DFT results

TiZrPb2O6 (space group P4mm)
functional: BLYP
remark: doubtful: it relaxed to a cell whose proportions differ from the given one's by over 8%
relative total energy (Pmm2 phase taken as zero): -6.78 meV/atom